Simulation summary

crystal & system & functional & remark & result \\
\hline
low-cristobalite SiO$_{2}$(101) (single-silanol coverage: 4.9 nm⁻²) & band of the rock of CH3 bonded to O (6 modes per cell) at the reacting site after the step Hf-O-H* + Ti(OMe)4 → Hf-O-Ti(OMe)3* + MeOH (earlier: HfCl4 binds at O-H and loses Cl as HCl, then H2O replaces the grafted group's Cl with OH, releasing HCl (three times)), 1.6 nm² surface cell & PBEsol & not checked against measurements; the product may have lower forms; rough, from few k-points & infrared band strength per cell, summed over the two in-plane axes 37 km/mol \\
trigonal YOF & Be on the Y site & r²SCAN with HSE06 band edges & the carriers may be the host's own; a charge may not be stable; this method missed its lab check & highest stable charge q 3 e \\
Al(iPr-amd)(C2H5)2 adsorbed on Al/Cu-terminated θ-CuAl2(101) & iPr-amd: N,N'-diisopropylacetamidinate & rev-vdW-DF2 & this method missed its lab check on binding energies & adsorption Gibbs free energy ΔG$_{ads}$(T, p) at T = 200 °C and p = 10 Pa, harmonic approximation 0.58 eV; adsorption Gibbs free energy ΔG$_{ads}$(T, p) at T = 300 °C and p = 10 Pa, harmonic approximation 0.92 eV; adsorption Gibbs free energy ΔG$_{ads}$(T, p) at T = 400 °C and p = 10 Pa, harmonic approximation 1.25 eV \\
reaction Hf(cyclo[CCHCHCHCH])(N(CH3)2)3* → Hf(N(CH3)2)3* + cyclo[CCHCHCHCH]* on Hf/N-terminated HfN(100) & - & optB88-vdW//rev-vdW-DF2 & the same calculation in rev-vdW-DF2 missed its lab check; an adsorbate's ring lies on the surface, and has nearly left its metal; no saddle was found on the path; the top lies below the separated reactants or products & barrier along the proposed path, relative to the adsorbed reactant 0.63 eV \\